Calculated properties

compound  theory  N-Si distance in the transition state (breaking bond) [Å]  magnitude of the transition state's imaginary frequency (rigid slab) [cm-1]  net Bader charge on the adsorbate in the transition state [e]  zero-point correction to the forward barrier [eV]
the reaction SiHN(CH3)2* → N(CH3)2* + SiH* on Co/Si-terminated CoSi(100)  rev-vdW-DF2  3.19  96  -0.40  -0.05